## clean (100) surface of germanium with p(2×2) ordering of buckled dimers, surface Ge atom (bonded to 3 Ge, and to N of the adsorbate; 0.6 Å below the adsorbate-free surface's top heavy atom) beside intact adsorbed pyridine, adsorption density 0.78 nm⁻²
r²SCAN on r²SCAN+rVV10 geometries results
ground-state partial charge on Ge from Bader analysis: 0.29 e
Bader charge on core-ionised Ge, counting the hole's positive charge: 0.11 e